Simulation summary

polar Pca2₁ HfO2 containing Gd on 6.25% of cation sites together with compensating O-site vacancies on 1.56% of O sites, clamped to the polar phase's (001) plane at -2% biaxial strain, in its own lowest orientation, one quasi-random Hf30Gd2O63 cell by PBEsol (remark: not checked against measurements) -> energy relative to the polar Pca21 film -23.3 meV per formula unit